Calculated properties

amorphous InGaO_x (In/Ga = 1/2), O atom (bonded to 2 In and 1 Ga; 3.69 Å from the defect) at interstitial H (charge -1; as a hydroxyl; nearest metals Ga at 2.3 Å, Ga at 2.5 Å, Ga at 2.5 Å, Ga at 2.6 Å and In at 3.0 Å) by HSE06 on r2SCAN geometries (remark: such values missed their lab check; a learned potential made the glass; metals trap two of the electrons, and in HSE06 such forms are almost never as stable as charge +1; includes a lasting rearrangement of the glass) -> C_Q (e²qQ/h) of ¹⁷O 5.41 MHz
amorphous InGaO_x (In/Ga = 2/1), O atom (bonded to 2 In and 2 Ga; 2.93 Å from the defect) at an O vacancy holding two H (charge +2; as one H on metal and a hydroxyl; the missing O was bonded to 2 In and 2 Ga; nearest metals Ga at 1.9 Å, In at 2.2 Å, In at 2.3 Å, Ga at 3.3 Å and Ga at 3.5 Å) by HSE06 on r2SCAN geometries (remark: such values missed their lab check; a learned potential made the glass) -> C_Q (e²qQ/h) of ¹⁷O 1.75 MHz
amorphous InGaO_x (In/Ga = 3/1), O atom (bonded to 4 In; 3.15 Å from the defect) at interstitial H (charge -1; as a hydroxyl; nearest metals In at 2.5 Å, In at 2.5 Å, In at 2.8 Å, In at 3.0 Å and In at 3.3 Å) by r2SCAN (remark: such values missed their lab check; a learned potential made the glass; it may ionize in a larger cell; metals trap two of the electrons, and in HSE06 such forms are almost never as stable as charge +1; includes a lasting rearrangement of the glass) -> C_Q (e²qQ/h) of ¹⁷O -2.54 MHz, EFG asymmetry parameter η 0.82
amorphous In-Ga-Zn-O (In:Ga:Zn = 3:2:1), O atom (bonded to 1 In, 1 Ga and 2 Zn; 2.62 Å from the defect) at an O vacancy holding one H (charge -1; as H on metal; the missing O was bonded to 1 In, 1 Ga and 2 Zn; nearest metals Ga at 1.8 Å, Zn at 1.8 Å, In at 2.4 Å, Zn at 2.4 Å and Ga at 2.6 Å) by r2SCAN (remark: such values missed their lab check; a learned potential made the glass; it may ionize in a larger cell; metals trap two of the electrons, and in HSE06 such forms are almost never as stable as charge +1) -> C_Q (e²qQ/h) of ¹⁷O 1.75 MHz, EFG asymmetry parameter η 0.60
amorphous In-Ga-Zn oxide (In:Ga:Zn = 1:4:1), O atom (bonded to 2 In and 2 Ga; to 1 In and 2 Ga without the defect; 2.99 Å from the defect) at interstitial H (charge -1; as a hydroxyl; nearest metals Ga at 2.4 Å, Ga at 2.7 Å, In at 2.8 Å, In at 3.0 Å and Ga at 3.1 Å) by r2SCAN (remark: such values missed their lab check; a learned potential made the glass; metals trap two of the electrons, and in HSE06 such forms are almost never as stable as charge +1) -> C_Q (e²qQ/h) of ¹⁷O 2.19 MHz, EFG asymmetry parameter η 0.88
amorphous InGaO_x (In/Ga = 1/5), O atom (bonded to 2 In and 1 Ga; 3.63 Å from the defect) at an O vacancy (charge 0; the missing O was bonded to 1 In and 2 Ga; nearest metals Ga at 1.3 Å, Ga at 1.4 Å, In at 2.6 Å, Ga at 3.3 Å and In at 3.7 Å) by LAK on r2SCAN geometries (remark: such values missed their lab check; a learned potential made the glass) -> C_Q (e²qQ/h) of ¹⁷O 5.16 MHz
In2O3 in the amorphous state, O atom (bonded to 4 In at 2.10 to 2.22 Å), melt-quench model no. 5, without defects by r2SCAN with semicore states (remark: such values missed their lab check; a learned potential made the glass) -> C_Q (e²qQ/h) of ¹⁷O -1.23 MHz
amorphous In-Ga-Zn-O (In:Ga:Zn = 2:3:1), O atom (bonded to 2 Ga and 2 Zn; 3.00 Å from the defect) at an O vacancy with one H 2.0 Å away (charge -1; as H on metal; the missing O was bonded to 1 In and 2 Ga; the metals nearest to the vacant site are In at 1.5 Å, Ga at 2.0 Å, Ga at 2.6 Å, Zn at 3.3 Å and Ga at 3.4 Å) by LAK on r2SCAN geometries (remark: such values missed their lab check; a learned potential made the glass; it may ionize in a larger cell; metals trap two of the electrons, and in HSE06 such forms are almost never as stable as charge +1) -> C_Q (e²qQ/h) of ¹⁷O -2.65 MHz
amorphous GaZnO_x (Ga/Zn = 1/5), O atom (bonded to 2 Ga and 1 Zn; 2.56 Å from the defect) at an O vacancy (charge 0; the missing O was bonded to 1 Ga and 3 Zn; nearest metals Ga at 1.6 Å, Zn at 1.7 Å, Zn at 2.6 Å, Zn at 2.8 Å and Ga at 3.2 Å) by LAK on r2SCAN geometries (remark: such values missed their lab check; a learned potential made the glass) -> C_Q (e²qQ/h) of ¹⁷O 4.21 MHz
amorphous GaZnO_x (Ga/Zn = 2/1), O atom (bonded to 1 Ga and 3 Zn at 1.93 to 2.02 Å), melt-quench model no. 3, without defects by LAK on r2SCAN geometries (remark: such values missed their lab check; a learned potential made the glass) -> C_Q (e²qQ/h) of ¹⁷O -2.64 MHz
amorphous In-Ga-Zn-O (In:Ga:Zn = 2:1:3), O atom (bonded to 3 In and 1 Zn; 2.65 Å from the defect) at an O vacancy (charge 0; the missing O was bonded to 2 In and 2 Zn; nearest metals Zn at 1.4 Å, In at 1.8 Å, Zn at 1.9 Å, In at 2.5 Å and In at 3.5 Å) by HSE06 on r2SCAN geometries (remark: such values missed their lab check; a learned potential made the glass) -> C_Q (e²qQ/h) of ¹⁷O 1.09 MHz
amorphous In-Zn oxide (In:Zn = 1:1), O atom (bonded to 2 In and 2 Zn; 3.35 Å from the defect) (the lower in coupling of 2 such) at an O vacancy (charge 0; the missing O was bonded to 1 In and 2 Zn; nearest metals Zn at 1.7 Å, In at 1.8 Å, Zn at 2.3 Å, Zn at 3.4 Å and Zn at 3.5 Å) by r2SCAN (remark: such values missed their lab check; a learned potential made the glass; the structure isn't a minimum in HSE06) -> C_Q (e²qQ/h) of ¹⁷O -1.18 MHz, EFG asymmetry parameter η 0.80